Simulation summary

hexagonal Ir$_{3}$PuB$_{2}$ (P6/mmm), +1.6% biaxial strain in the (0001) plane; r2SCAN+SOC; density of electronic states g(E) within roughly 0.2 eV on either side of the Fermi level: 0.553 states/eV per atom; largest local spin magnetic moment μ$_{spin}$: 5.153 μB; magnitude of the largest atomic orbital magnetic moment: 1.600 μB
monoclinic TaSrO$_{2}$ (C2/m); vdW-DF-C09; density of electronic states g(E) within roughly 0.2 eV on either side of the Fermi level: 0.488 states/eV per atom; average v$_{F}$: 4.756 10⁵ m/s
FeCo4Pt (F-43m), on the lattice of NbCo4Pt; hybrid DFT (HSE06); density of electronic states g(E) within roughly 0.2 eV on either side of the Fermi level: 0.507 states/eV per atom; spin polarization near the Fermi level: -51.91 %; largest local spin magnetic moment μ$_{spin}$: 3.411 μB
tetragonal ordered K$_{0.5}$Na$_{0.5}$TlCl$_{4}$ (I$\bar{4}$), -2% uniaxial strain along [100]; MACE-MPA-0 (machine-learned potential); mean atomic volume: 31.2 Å3/atom
orthorhombic VTiHf$_{2}$O$_{8}$ (Pmm2); PET-OMat-S (machine-learned potential); minimum optical phonon frequency ω$_{min}$ at the Γ point (imaginary modes negative): -249.0 cm⁻¹
tetragonal TaRuPb$_{2}$O$_{6}$ (P4/mmm), at 15 GPa; HSEsol; net magnetization: 0.10 μ_B/atom
tetragonal InCuNi$_{2}$ (P4/mmm); hybrid DFT (HSE06) (remark: doubtful: it includes the strain energy of another functional's geometry); E$_{f}$: -0.09 eV atom⁻¹
3R-tantalum disulfide (R3m), +1% biaxial strain in the (0001) plane; r2SCAN+D3(BJ); a-axis lattice constant: 3.354 angstrom; lattice constant c: 18.26 angstrom; D$_{calc}$: 6.861 g cm⁻³; average nearest-neighbour interatomic distance: 2.475 angstrom; shortest bond length from S to its first coordination sphere: 2.474 angstrom; maximum first-shell bond length around sulfur: 2.477 angstrom; vs measured: unstrained TaS2 (3R, R3m): a = 3.32, c = 17.9 Å; unstrained TaS2 (phase not stated): density = 6.86 g/cm³